DFT (r2SCAN) predicts that tetragonal Ga12NiCe2 in P4/nbm has a theoretical bandgap energy of 0.00 eV.
DFT (r2SCAN) gives the (100) monoclinic MnW15B16 surface in C2 an E_vac − E_F of 4.59 eV.